First-principles data

* Fe18C5 (P312): r2SCAN with spin-orbit coupling, self-consistent MAE per unit volume K in r2SCAN with self-consistent spin-orbit coupling 1.64 MJ/m³, magnetocrystalline anisotropy energy per magnetic site in r2SCAN with self-consistent spin-orbit coupling 0.137 meV
* Mn4AsPo2 (I4/mmm): r2SCAN with spin-orbit coupling, self-consistent MAE per unit volume K in r2SCAN with self-consistent spin-orbit coupling 5.40 MJ/m³, magnetocrystalline anisotropy energy per magnetic site in r2SCAN with self-consistent spin-orbit coupling 1.512 meV
* hexagonal Laves phase HfFe2: r2SCAN with spin-orbit coupling, self-consistent MAE per unit volume K in r2SCAN with self-consistent spin-orbit coupling -0.51 MJ/m³, magnetocrystalline anisotropy energy per magnetic site in r2SCAN with self-consistent spin-orbit coupling -0.070 meV
* Mn5Os2Ga (P-4m2): r2SCAN with spin-orbit coupling, self-consistent MAE per unit volume K in r2SCAN with self-consistent spin-orbit coupling 13.62 MJ/m³, magnetocrystalline anisotropy energy per magnetic site in r2SCAN with self-consistent spin-orbit coupling 1.876 meV